Computed values

When BaS2Te (No. 99) is calculated with GGA-PBEsol, the calculated band gap is 0.0 eV.
When intermetallic Cu5Sn (No. 155) is calculated with r²SCAN, the energy of formation is 0.0 eV per atom.